DFT results

RPBE-D3//r²SCAN+rVV10 run on NH₃ on the 2×1 reconstructed Ge(100) surface terminated by one H per dimer atom, adsorbed without dissociation, 0.78/nm² (remark: not checked against measurements) finished: E_slab+ads − E_slab − E_ads,free = -0.24 eV
harmonic transition-state theory on r²SCAN+rVV10//rev-vdW-DF2 run on *CH₂CHCH₂ → *CH₂CCH₂ + *H over Ru(0001) (remark: the same calculation in rev-vdW-DF2 missed its lab check on barriers) finished: 200 °C forward rate constant, log10(k/s⁻¹) = 9.2, 300 °C forward rate constant, log10(k/s⁻¹) = 9.9, 400 °C forward rate constant, log10(k/s⁻¹) = 10.4, log₁₀(k_−1/s⁻¹), reverse step, per site with θ = 1 for each reacting adsorbate, T = 300 °C = 8.1
ωB97M-V//ωB97X-D3(BJ) run on gaseous Mg(SH)⁻, anion of: (sulfanyl)magnesium finished: 2S+1 (ground state) = 1
ωB97M-V/SMD//B3LYP-D4 run on wet-etch step in which aqueous HF₂⁻ breaks the Si-N bond of the SiCN cluster model Si(CH₃)₂(NH₂)-NHSiH₃, microsolvated by 3 extra waters, 1 mol/L etchant, associative route, not the most favorable path found (remark: this method missed its lab check; ωB97M-V's Si-N barriers are far below those from measured etch rates) finished: free energy of activation ΔG_act (25 °C, max. rise from reactants or any prior minimum) = 89.9 kJ mol⁻¹
RPBE//rev-vdW-DF2 run on NH₂* → NH* + H* on Ni/Si-terminated NiSi(111) (remark: not checked against measurements) finished: reaction energy for separately adsorbed reactants and products = -0.06 eV
harmonic transition-state theory on rev-vdW-DF2 run on elementary step CHCCHC* + * → CCHC* + CH* on Rh(111) (remark: this method missed its lab check on barriers; a much lower path may exist) finished: 200 °C forward rate constant, log10(k/s⁻¹) = -0.7, 300 °C forward rate constant, log10(k/s⁻¹) = 1.7, 400 °C forward rate constant, log10(k/s⁻¹) = 3.3, log₁₀(k_−1/s⁻¹), reverse step, per site with θ = 1 for each reacting adsorbate, T = 300 °C = 2.0
scalar-relativistic PBE0 run on sulfur–palladium neutral-atom pair in isolation, lowest state found, E(AB) − E(A) − E(B) (remark: not checked against measurements) finished: two-body interaction energy at 0.25 Å separation = 7910.8 eV, two-body interaction energy at 0.3 Å separation = 5245.6 eV, two-body interaction energy at 0.35 Å separation = 3645.4 eV, two-body interaction energy at 0.4 Å separation = 2547.4 eV, two-body interaction energy at 0.45 Å separation = 1822.1 eV, two-body interaction energy at 0.5 Å separation = 1338.5 eV
HSE06 on r²SCAN+rVV10 geometries run on Ga-doped, O-deficient anatase TiO₂ (2 Ga_Ti + 1 V_O in 12 f.u.), fully optimized lattice, most stable atomic arrangement found (remark: the same calculation in r2SCAN+rVV10 missed its lab check; these methods wrongly put other TiO2 phases below rutile) finished: total energy referenced to the rutile polymorph = -103.4 meV per formula unit
optB88-vdW//r²SCAN+rVV10 run on dimerized Si(100)-(2×1) slab bearing one OH per dimer along one side of the row and one H per dimer along the other, MoO2Cl2 adsorbed, simulation cell cross-section 1.18 nm² (remark: not checked against measurements) finished: adsorption energy of the intact molecule, negative when bound = -0.98 eV
HSE06-D3(BJ)//r²SCAN+rVV10 run on low-cristobalite SiO₂(101) carrying 4.9 single silanol (≡Si–OH) sites per nm², etch step (*O)3SiF + HF(g) + MeOH(g) → (*O)2SiF2 + *OH + CH3OH(g) (HF breaking the Si-O back bond, with MeOH as the proton's relay), supercell cross-section 1.63 nm² (remark: not checked against measurements; a better way to the gas may need less) finished: E_des of the gaseous product = 0.60 eV
HISS run on F interstitial in amorphous In-Ga-Zn-O (In:Ga:Zn = 1:3:2), site where it relaxes to a fluoride ion in the -1 charge state, d(F–Zn) = 2.04 Å, d(F–In) = 2.22, 2.23 Å, E_F = E_C, μ_F = ½E(F₂) (remark: a learned potential made the glass; not checked against measurements; one site in one model) finished: defect formation energy E^f[X^q] for q = -1 = -4.17 eV
RPBE//rev-vdW-DF2 run on ZnBr on the (110) surface of tungsten (remark: the same calculation in rev-vdW-DF2 missed its lab check; some starts fell apart, so it may be short-lived) finished: formation energy referenced to solid Zn and gas-phase HBr and H₂ = -1.69 eV
transition-state theory on ωB97M-V//r²SCAN+rVV10 with a CCSD(T) cluster correction run on β-Si₃N₄(0001) with mixed NH₂ (6.0 per nm²) and NH (6.0 per nm²) termination, reaction N-H* + SiH(NMe2)3 → N-Si(NMe2)3* + H2 (first ligand exchange), periodic surface cell, 1.50 nm² (remark: r2SCAN+rVV10 missed its lab check on barriers) finished: base-10 logarithm of the rate constant (s⁻¹) at 100 °C, with the adsorbed state as the initial state = -15.1, base-10 logarithm of the rate constant (s⁻¹) at 200 °C, with the adsorbed state as the initial state = -9.3, base-10 logarithm of the rate constant (s⁻¹) at 300 °C, with the adsorbed state as the initial state = -5.5, base-10 logarithm of the rate constant (s⁻¹) at 400 °C, with the adsorbed state as the initial state = -2.8
DFT-r2SCAN run on amorphous InGaZnO_x (In/Ga/Zn molar ratio 10/1/1), In atom (bonded to 6 O; 2.82 Å from the defect) at interstitial H (charge +1; as a hydroxyl; nearest metals Zn at 2.2 Å, In at 2.6 Å, In at 2.7 Å, In at 2.8 Å and In at 2.9 Å) (remark: not checked against measurements; a learned potential made the glass; without the cell's charged background, about 0.2 eV higher per unit of positive charge; with the core hole its sign may differ) finished: In 1s binding energy shift in the initial-state approximation, relative to the In mean in the pristine film = 0.28 eV, initial-state In 1s core-level binding energy shift relative to the same atom in the defect-free structure = 0.24 eV
optB88-vdW//rev-vdW-DF2 run on CH₃F on Ni-terminated δ-Ni₂Si(100), axes b < a < c (remark: the same calculation in rev-vdW-DF2 missed its lab check on binding energies) finished: Gibbs free energy change on adsorption (harmonic) at 200 °C and 10 Pa = 0.64 eV, Gibbs free energy change on adsorption (harmonic) at 300 °C and 10 Pa = 0.84 eV, Gibbs free energy change on adsorption (harmonic) at 400 °C and 10 Pa = 1.04 eV
HSE06 on r²SCAN+rVV10 geometries run on gadolinium-doped tetragonal ZrO₂ (space group P42/nmc) with Gd on 12.5% of its cation sites and compensating vacancies on 3.12% of its O sites, in-plane cell vectors of the polar phase's (111) plane scaled by -2% biaxial strain, own orientation of lowest energy, one special quasi-random Zr₂₈Gd₄O₆₂ cell (remark: not checked against measurements; the tetragonal cell is distorted, and is tetragonal only on average; 4f levels left out) finished: calculated energy band gap (counting any defect levels) = 5.55 eV
r²SCAN+rVV10 run on t-HfO₂ (101) slab in vacuum (P42/nmc, 6 cation layers), Miller indices based on a 3.6 × 3.6 × 5.2 Å unit cell, unpassivated, 2 Dy_Hf + 1 V_O per 45 Å² cell, Dy in the first subsurface cation layer (remark: not checked against measurements; the doped film is only metastable; the k-mesh can miss a band edge; 4f levels left out) finished: vacuum level on the side nearer the dopants minus the valence band edge energy = 6.02 eV, ionisation energy of the far face = 7.16 eV, electron affinity E_ea of the film face nearer the dopant atoms = 1.86 eV, electron affinity (EA) at the face farther from the dopants = 2.99 eV, calculated energy band gap (counting any surface states) = 4.16 eV
DFT-r2SCAN run on interstitial Sn in amorphous W₂C, relaxed from the largest voids, site-averaged (remark: a learned potential made the glass) finished: Q_B(Sn), relaxed site = 0.22 e, Bader atomic volume of Sn in the relaxed resting position = 16.9 Å3, magnetic moment of Sn at its equilibrium site = 0.0 μ_B, d_min(Sn–X) at rest, X = any neighbouring atom = 2.46 Å
DFT-r2SCAN run on P21/c-phase ZrO₂ with 6.25% of cation sites Al, 6.25% of cation sites Sc and 3.12% of O sites vacant to compensate charge, fully relaxed Zr₂₈Al₂Sc₂O₆₂ supercell, one special quasi-random structure (remark: not checked against measurements; a more distorted form of the stress-free polar phase is lower) finished: relative energy with respect to the ferroelectric Pca2_1 phase = -51.0 meV per formula unit
r²SCAN + Landauer transport run on asymmetric 44.4° grain boundary (1 -11 5)/(-1 -1 1) (Σ21) in CsCl-type IrAl (remark: this method missed its lab check on pure metals' clean boundaries; a form of nearly equal energy has another resistance; may not be converged) finished: RA product = 6.80 fΩ m², mean electron reflectance with the (1 1̄1 5) grain as the incident side = 67.7 %, mean electron reflectance with the (1̄ 1̄ 1) grain as the incident side = 68.0 %, area-normalized Landauer conductance = 0.09979 ×10¹⁵ S/m²
ωB97M-V/SMD//B3LYP-D4 with 12 explicit outer waters and a learned potential's vibrations run on aqueous conversion of [CoF2(OH)(H2O)3]⁻ (octahedral, quartet) to [CoF2(OH)(H2O)]⁻ (tetrahedral, quartet), mass-balanced with liquid-phase water (remark: not checked against measurements; unsure by about 10 kJ/mol) finished: standard Gibbs energy change (ΔG°, 25 °C) = 21.0 kJ mol⁻¹
r²SCAN + Landauer transport run on Σ5 (210)[001] symmetric tilt GB in CsCl-type NiAl with S on Ni sites, solute coverage 5.45 atoms/nm² (remark: this method missed its lab check on pure metals' clean boundaries; the solute changed the boundary's structure; may not be converged) finished: ΔRA relative to the clean boundary = 1.06 fΩ m², RA product = 1.88 fΩ m², average reflection probability R = 65.6 %, area-normalized Landauer conductance = 0.3496 ×10¹⁵ S/m²
rev-vdW-DF2 run on In-substituted Cu(110) (one host atom replaced in the top layer) (remark: this method missed its lab check on pure metals) finished: substitution energy E_sub with InH₃ gas minus 3/2 H₂ as the In reservoir and solid Cu as the Cu reservoir = -2.93 eV, energy of segregation from the corresponding site 3.7 Å deep to this site (negative if favorable) = -1.22 eV
rev-vdW-DF2 run on an adlayer of atomic B on Pt(111), 1.29 nm² cell (remark: the surface itself rearranges; lies above a mixture of thinner and denser layers in rev-vdW-DF2; may be far too high, as forms that rebuild the surface were set aside) finished: mean energy of formation per adsorbate from BH₃(g) and H₂(g) at 11.7 per nm² = -1.43 eV, mean energy of formation per adsorbate from BH₃(g) and H₂(g) at 16.3 per nm² = -1.25 eV
PBE0-D3(BJ)//ωB97X-D3(BJ) run on reaction SiCl₃Br(g) + e⁻ → SiCl₂Br⁻(g) + Cl(g) (remark: not checked against measurements) finished: thermochemical threshold at 0 K = 1.62 eV
DFT (LDA) run on a stack of MoS2, MoS2 and WS2 (bottom to top) in AbA BaB AbA stacking, sites lettered from the bottom, anions in capitals, strained to a common lattice (remark: not checked against measurements; the LDA lacks long-range dispersion) finished: interlayer binding energy per unit area per interface = 12.93 meV/Å^2
DFT-HSE06 run on tetragonal lead titanate (space group P4mm, tetragonal), Y dopant on a Pb site (YPb) finished: closest yttrium–oxygen distance, charge state +1 = 2.32 Å, magnitude of the Y displacement from its lattice site for defect charge +1 = 0.15 Å, closest yttrium–oxygen distance, charge state 0 = 2.31 Å, magnitude of the Y displacement from its lattice site for defect charge 0 = 0.19 Å
scalar-relativistic ωB97M-V run on phosphorus–iridium neutral-atom pair in isolation, lowest state found, E(AB) − E(A) − E(B) (remark: not checked against measurements) finished: two-body interaction energy at 0.6 Å separation = 895.7 eV, two-body interaction energy at 0.7 Å separation = 528.8 eV, two-body interaction energy at 0.8 Å separation = 322.4 eV
DFT-r2SCAN run on interstitial O in a stack of amorphous SiO₂ between Mo(110) electrodes with 1.8 more O per nm², 3.3 Å into the electrode, measured from interface 1, 8.9×10¹³/cm² (remark: one site in one model; includes a wider rearrangement of the stack; only its sign was checked against measurements) finished: electron Schottky barrier shift (positive if the effective work function rises) = -0.06 eV
DFT-r2SCAN run on gallium zinc oxide (amorphous, 1 Ga per 1 Zn), O atom (bonded to 3 Ga; 2.82 Å from the defect) at interstitial H (charge -1; as H on metal; nearest metals Zn at 1.6 Å, Ga at 2.2 Å, Ga at 2.4 Å, Ga at 2.9 Å and Ga at 3.0 Å) (remark: such values missed their lab check; a learned potential made the glass; usually not the lowest form at this charge) finished: oxygen-17 quadrupolar coupling C_Q = 6.38 MHz, asymmetry parameter η of the electric field gradient tensor = 0.46
LC-ωPBE-D3(BJ)/SMD//B3LYP-D4 run on Si(GeH₃)(OH)₂-H + HO₂⁻ reaction (Si-H oxidation in water, cluster model of SiGe), 3 additional explicit water molecules, 1 M etchant, stepwise oxidation (remark: this method missed its lab check) finished: Gibbs free energy of association of the separated reactants into the reactant complex at 25 °C = -11.2 kJ mol⁻¹, first transition-state free energy referenced to the reactants at infinite separation (silicon–oxygen bond formation, 25 °C) = 25.3 kJ mol⁻¹, ΔG(INT) vs. separated reactants (adduct, 25 °C) = 6.4 kJ mol⁻¹, ΔG(TS2) vs. separated reactants (H–O forming, Si–H and O–O breaking, 25 °C) = 73.8 kJ mol⁻¹, relative Gibbs energy of the post-reaction complex (25 °C, separated reactants as zero) = -457.2 kJ mol⁻¹
r²SCAN-D4//ωB97X-D3(BJ) run on reaction GaF₃(g) + e⁻ → GaF₂⁻(g) + F(g) (remark: not checked against measurements) finished: thermochemical threshold at 0 K = 2.27 eV